- RhRuTe₄ (001) surface (space group P2₁/c, #14), 12.8 Å thick: HSE06 (remark: doubtful: it includes the strain energy of another functional's geometry) surface formation energy 0.60 J m-2
- NbW2Mo (space group Fm-3m), (110) surface, 6.7 Å film: r2SCAN+SOC (remark: doubtful: it includes the strain energy of another functional's geometry) surface formation energy 3.25 J m-2
- SnRuSc₂ (110) surface (space group P4/mmm, #123), 6.8 Å thick: r²SCAN surface formation energy 1.42 J m-2
- GaZn₂Au (110) surface (space group P4/mmm, #123), 7.4 Å thick: r²SCAN surface formation energy 0.48 J m-2
- PbLa (001) surface (space group I4₁/amd, #141), 5.5 Å thick: r2SCAN+SOC (remark: doubtful: it includes the strain energy of another functional's geometry) surface formation energy 0.53 J m-2
- Ga₃Co₄Hf₂ (010) surface (space group C2/m, #12), 4.3 Å thick: HSE06 (remark: doubtful: it includes the strain energy of another functional's geometry) surface formation energy 1.63 J m-2
- NbCa₂N₃ (001) surface (space group C2/c, #15), 10.5 Å thick: LDA (remark: doubtful: it includes the strain energy of another functional's geometry) surface formation energy 1.71 J m-2
- InGa3PAs3 (space group R3m), (11-20) surface, 8.1 Å film: r²SCAN surface formation energy 0.63 J m-2
- InZnGeAs₃ (010) surface (space group Cm, #8), 8.2 Å thick: HSE06 (remark: doubtful: it includes the strain energy of another functional's geometry) surface formation energy 0.55 J m-2
- PdBa₂PH (010) surface (space group P2₁/m, #11), 6.6 Å thick: PBEsol surface formation energy 0.61 J m-2
- Rb2AgCoCl6 (space group P-3m1), (10-10) surface, 5.9 Å film: r²SCAN surface formation energy 0.13 J m-2
- HgAs₂ (112̄0) surface (space group P3̄m1, #164), 5.5 Å thick: PET-OMAD-S+D3(BJ) (machine-learned potential) surface formation energy 0.78 J m-2
- CsTl2NbTe4 (space group I-42m), (100) surface, 20.5 Å film: SCAN+rVV10 (remark: doubtful: it includes the strain energy of another functional's geometry) surface formation energy 0.24 J m-2
- ScS (112̄0) surface (space group P6₃/mmc, #194), 9.0 Å thick: HSE06 (remark: doubtful: it includes the strain energy of another functional's geometry) surface formation energy 1.13 J m-2
- ordered Ta₀.₅Nb₀.₅Ge₂ (110) surface (space group C2/m, #12), 9.4 Å thick: r²SCAN surface formation energy 1.69 J m-2
- Sc2BiO2 (space group I4/mmm), (101) surface, 10.5 Å film: MACE-MPA-0 (machine-learned potential) surface formation energy 0.61 J m-2